Simulation summary

formula	system	method	remark	initial-state oxygen 1s core-electron binding energy minus its mean value in the film without defects [eV]	initial-state ΔBE(O 1s) vs. the same atom without the defect [eV]
InGaZnO4 in a low-density amorphous state at 5.24 g/cm³	O atom (bonded to 1 In and 2 Zn; to 1 In and 3 Zn without the defect; 3.65 Å from the defect) at interstitial H (charge +1; as a hydroxyl; nearest metals Zn at 2.7 Å, Zn at 2.7 Å, Zn at 2.7 Å, Zn at 3.5 Å and In at 3.8 Å)	DFT (r2SCAN)	not checked against measurements; a learned potential made the glass; without the cell's charged background, about 0.2 eV higher per unit of positive charge; with the core hole its sign may differ	-0.38	-0.28